Computed values

[r2SCAN ΔSCF on r2SCAN+rVV10 geometries] bare β-Si3N4(0001), N atom (bonded to 3 H, and to Si of the surface; donating 2 H bonds to N) of intact adsorbed NH3, coverage 0.67 per nm² (remark: its lab check passed, but had no case like this; the surface is metastable, as it has a lower form): BE(N 1s) relative to E_vac of the surface prior to adsorption (single-line experimental calibration) = 406.34 eV, ΔEB(N 1s) relative to the substrate line = 3.70 eV, initial-state component of the N 1s binding energy shift with respect to the substrate line = 2.56 eV, N 1s final-state shift vs. the substrate line = 1.14 eV
[PBEsol ΔSCF on r2SCAN+rVV10 geometries] a-SiO2 with OH coverage of 4.1 nm⁻², N atom (bonded to 2 C and Al; accepting an H bond from O) of intact adsorbed Al(NMe2)3, surface coverage 0.69 nm⁻² (remark: its lab check passed, but had no case like this; one small patch, and a learned potential made the glass; the surface is metastable, as it has a lower form; at best metastable, as a reacted form is lower): BE(N 1s) relative to E_vac of the surface prior to adsorption (single-line experimental calibration) = 404.14 eV